DFT results

crystal; space group; system; theory; remark; result
monoclinic HfO2; -; calcium-on-hafnium substitution paired with an oxygen vacancy defect, O site with 3 Hf ligands, mean bond length 2.08 Å, net spin moment 0 μB when the charge is 0 and 1 μB when it is -1, metastable geometry at charge -1; r2SCAN meta-GGA; such values missed their lab check; "relaxation energy in charge state 0, from the equilibrium geometry of charge state -1 1.27 eV; Huang–Rhys S of the final charge state 0 after a vertical transition at the geometry of charge state -1 41; effective vibrational quantum ħΩ at charge 0 along the generalized coordinate Q between charge states 0 and -1 26 meV; relaxation energy in charge state -1, from the equilibrium geometry of charge state 0 1.23 eV; Huang–Rhys S of the final charge state -1 after a vertical transition at the geometry of charge state 0 38; effective vibrational quantum ħΩ at charge -1 along the generalized coordinate Q between charge states 0 and -1 28 meV"
alpha-Al2O3; R-3c; Re on Al's site, net spin 1 μB at charge +3 and 2 μB at charge +2; HISS; such values missed their lab check; "relaxation energy in charge state +3, from the equilibrium geometry of charge state +2 1.23 eV; Huang–Rhys S of the final charge state +3 after a vertical transition at the geometry of charge state +2 15; effective vibrational quantum ħΩ at charge +3 along the generalized coordinate Q between charge states +3 and +2 74 meV; relaxation energy in charge state +2, from the equilibrium geometry of charge state +3 1.26 eV; Huang–Rhys S of the final charge state +2 after a vertical transition at the geometry of charge state +3 15; effective vibrational quantum ħΩ at charge +2 along the generalized coordinate Q between charge states +3 and +2 73 meV"
beta-SiC; -; aluminum-on-silicon substitution, spin-polarized, total moment 1 μB at charge state 0 and 0 μB at charge state -1; HISS; "from an extrapolated curve; such values missed their lab check"; "relaxation energy in charge state 0, from the equilibrium geometry of charge state -1 0.41 eV; Huang–Rhys S of the final charge state 0 after a vertical transition at the geometry of charge state -1 6.5"
Al1 N1; -; native nitrogen interstitial, spin-polarized, total moment 1 μB at charge state 0 and 0 μB at charge state -1; HSE06 hybrid DFT; such values missed their lab check; "relaxation energy in charge state 0, from the equilibrium geometry of charge state -1 1.27 eV; Huang–Rhys S of the final charge state 0 after a vertical transition at the geometry of charge state -1 29; effective vibrational quantum ħΩ at charge 0 along the generalized coordinate Q between charge states 0 and -1 39 meV; relaxation energy in charge state -1, from the equilibrium geometry of charge state 0 1.27 eV; Huang–Rhys S of the final charge state -1 after a vertical transition at the geometry of charge state 0 19; effective vibrational quantum ħΩ at charge -1 along the generalized coordinate Q between charge states 0 and -1 61 meV"
monoclinic ZrO2; P21/c, no. 14; chlorine-on-oxygen substitution, O site surrounded by 3 Zr atoms averaging 2.09 Å away, m_tot(q = +2) = 1 μB, m_tot(q = +1) = 0 μB; HSE06 hybrid DFT; "one charge is never the lowest (negative U); from an extrapolated curve; such values missed their lab check"; "relaxation energy in charge state +2, from the equilibrium geometry of charge state +1 1.20 eV; Huang–Rhys S of the final charge state +2 after a vertical transition at the geometry of charge state +1 37"
β-Ga2O3; C2/m; C on O's site next to interstitial H, on the O site with 3 Ga neighbours at a mean 1.91 Å, net spin 0 μB at charge +1 and 1 μB at charge 0, in a metastable form at charge +1; DD-r²SCAN; "a lower electronic state was found; one charge is never the lowest (negative U); such values missed their lab check"; relaxation energy in charge state +1, from the equilibrium geometry of charge state 0 2.59 eV
Ga1 N1; -; sulfur-on-nitrogen substitution paired with the hydrogen interstitial, spin-polarized, total moment 0 μB at charge state +2 and 1 μB at charge state +1; DD-r²SCAN; "one charge is never the lowest (negative U); the pair isn't bound at some charges; from an extrapolated curve; such values missed their lab check"; "relaxation energy in charge state +1, from the equilibrium geometry of charge state +2 0.96 eV; Huang–Rhys S of the final charge state +1 after a vertical transition at the geometry of charge state +2 25"
diamond cubic Si; Fd-3m; B on Si's site next to interstitial Si, net spin 1 μB at charge 0 and 0 μB at charge -1; DD-r²SCAN; "one charge is never the lowest (negative U); such values missed their lab check"; "relaxation energy in charge state 0, from the equilibrium geometry of charge state -1 0.25 eV; Huang–Rhys S of the final charge state 0 after a vertical transition at the geometry of charge state -1 11; effective vibrational quantum ħΩ at charge 0 along the generalized coordinate Q between charge states 0 and -1 22 meV; relaxation energy in charge state -1, from the equilibrium geometry of charge state 0 0.22 eV; Huang–Rhys S of the final charge state -1 after a vertical transition at the geometry of charge state 0 10; effective vibrational quantum ħΩ at charge -1 along the generalized coordinate Q between charge states 0 and -1 21 meV"